Q: What does DFT-PBEsol give for beryllium diffusing interstitially in zinc-blende indium monophosphide (path: the lowest for long-range travel, charge +2)?
A: The migration barrier is 0.93 eV.

Task: estimate the RPBE//r2SCAN+rVV10 result for the ligand transfer F* + NbCl5 → Cl* + NbFCl4, which hands Cl to a top Ga atom (originally bonded to 5 F) on 5-fold site on the GaF3(01-12) surface (A = 2.01 nm² per surface cell) (remark: not checked against measurements).
Answer: binding energy of the reactant on the surface before reaction (negative if bound) -0.20 eV

Q: What does LAK on r2SCAN geometries give for an O atom (neighbours Ga at 1.89 Å (which has 4 O), Ga at 1.97 Å (4 O), Zn at 1.97 Å (4 O), Zn at 2.29 Å (4 O); 2.53 Å from the defect) at an O vacancy holding one H (charge +1; as H on metal; the missing O was bonded to 1 Ga and 3 Zn; nearest metals Zn at 1.7 Å, Zn at 2.0 Å, Ga at 2.1 Å, Zn at 2.9 Å and Ga at 3.4 Å) in amorphous ternary oxide containing gallium and zinc in a mole ratio of 1 to 1 (remark: such values missed their lab check; a learned potential made the glass; the sign means little, as η is near 1)?
A: The C_Q (e²qQ/h) of ¹⁷O is -2.14 MHz and the quadrupolar asymmetry parameter ηQ is 0.97.

Task: estimate the ωB97M-V//r2SCAN+rVV10 result for SiH2I2 on the GaN(0001) surface with 3/4 ML OH and 1/4 ML H2O on the top Ga atoms (coverage 0.95 × 10¹⁴ cm⁻², molecular state) (remark: not checked against measurements; the slab has an unscreened polarization field; the surface is metastable, as it has a lower form; at best metastable, as a reacted form is lower in r2SCAN+rVV10; a bond of the surface opens).
Answer: ΔE_ads (negative means binding) -0.82 eV